* pristine Cu(100), ordered monolayer of the thiol C11H24S (R-SH → RS* + ½ H2, R = undecyl), molecular coverage 3.94 nm⁻², 1 per periodic cell: r²SCAN+rVV10 on rev-vdW-DF2 geometries (remark: not checked against measurements; without the metal adatoms that real thiolates bind) reaction energy per molecule (from the uncoated surface and the gas, negative if favourable) -2.59 eV
* pristine W(110), ordered monolayer of the carboxylic acid C3H6O2 (R-COOH → RCOO* + ½ H2, R = ethyl), molecular coverage 4.04 nm⁻², 2 per periodic cell: optB88-vdW on rev-vdW-DF2 geometries (remark: not checked against measurements) reaction energy per molecule (from the uncoated surface and the gas, negative if favourable) -2.39 eV
* alpha-phase Al₂O₃ with a clean exposed (0001) plane, ordered monolayer of the amine C8H19N (R-NH2 → RNH2*, R = octyl), molecular coverage 3.41 nm⁻², 2 per periodic cell: rev-vdW-DF2 (remark: not checked against measurements) reaction energy per molecule (from the uncoated surface and the gas, negative if favourable) -2.26 eV, reaction energy per area (from the uncoated surface and the gas, negative if favourable) -7.7 eV/nm²
* bare monoclinic HfO₂(1̄11) substrate, ordered monolayer of the phosphonic acid C8H19O3P (R-PO(OH)2 → RPO3H* + H*, R = octyl, H* on a surface anion), molecular coverage 2.29 nm⁻², 1 per periodic cell: optB88-vdW on rev-vdW-DF2 geometries (remark: not checked against measurements; protons moved, so the layer isn't quite the equation's product) reaction energy per molecule (from the uncoated surface and the gas, negative if favourable) -4.41 eV